Calculated properties

a (100)-oriented orthorhombic InAl4P2As3 surface (Imm2, #44) (slab thickness = 6.0 Å) was studied in optB86b-vdW (remark: doubtful: it includes the strain energy of another functional's geometry), where its surface energy σ equals 0.96 J/m^2.